DFT results

(11-20) CdMgSSe surface in R3m, 4.2 Å thick film; hybrid DFT (HSE06); computed smallest direct gap 3.605 eV